Calculated properties

Within DFT (r2SCAN), a substitutional Bi impurity at the Sb site in Ca₂Au₂PSb (space group #156) (1 of 9 replaced) is found to have a substitutional energy of 0.77 eV. A substitutional Co impurity at the Ni site in ZrNi₂In₅ (space group #12) (1 of 8 replaced) was studied in PET-OMat-S (machine-learned potential), where its substitutional energy equals 0.52 eV. Within DFT (PBEsol), a substitutional S impurity at the Se site (site 1 of 8) in TlSbSe₂ (space group #1) (1 of 16 replaced) is found to have a substitutional energy of -0.07 eV. Within r2SCAN+rVV10, Sb substituting for Se (site 2 of 4) in 6R-TaSe2 (space group R3m) (1 in 16) is found to have a substitutional energy of 2.29 eV.